Calculated properties

1. Sn₂S₃Se (Cm), two-dimensional crystal, layer count 2: PBEsol+D3 (remark: doubtful) CBM effective mass 0.36 m₀
2. HgP₂ (Cm): HSE06 hybrid DFT (remark: doubtful) CBM effective mass 0.13 m₀
3. Zn₃Cd₂S₂Se₃ (Imm2): DFT-LDA CBM effective mass 0.08 m₀
4. Zn₃MgCd₄O₈ (P1): DFT-LDA (remark: doubtful: the gap is so narrow that the bands may be inverted) CBM effective mass 0.06 m₀
5. AgAlSTe (I212121): r2SCAN meta-GGA CBM effective mass 0.22 m₀
6. AcCsS₂ (R3m): GGA-PBEsol CBM effective mass 0.59 m₀
7. Li2MgTiO4 (I-4m2): WC (remark: doubtful) CBM effective mass 0.73 m₀
8. Be₂Ge₂PSb₃ (C2): r2SCAN meta-GGA (remark: doubtful: the gap is so narrow that the bands may be inverted) CBM effective mass 0.28 m₀